evGW0@r²SCAN gives Zn8S7Se (space group P-4m2) a calculated max. energy gap near EF of 3.417 eV and a calculated energy gap between occupied and unoccupied states of 3.417 eV.
r2SCAN gives the (10-10) face of Zr3Ni4Si2 (space group No. 189) (film thickness 5.4 Å) a mean nearest-neighbour (NN) spacing of 2.428 Å, a separation of the film's two opposite outermost atomic planes of 4.144 Å and a minimum atomic pair distance r_min of 2.403 Å.